r2SCAN meta-GGA gives the (0001) facet of hexagonal Y<sub>5</sub>In<sub>3</sub> (space group P6<sub>3</sub>/mcm) a surface energy of 1.02 J/m2.
HSE06+D3 gives tetragonal CdIn<sub>2</sub>Te<sub>2</sub>O<sub>10</sub> (space group P4<sub>2</sub>/mnm) a calculated band gap of 2.37 eV.
r2SCAN meta-GGA predicts that K4GeO4 (space group P-1) has a density of 2.95 g/cm³, an energy above competing phases of -61 meV/atom and a cohesive energy of 3.89 eV/atom.
PBEsol predicts that Si: the Si(001) surface with 1 N and 3 H added, structure d716b6 has an energy from the start of -0.12 eV.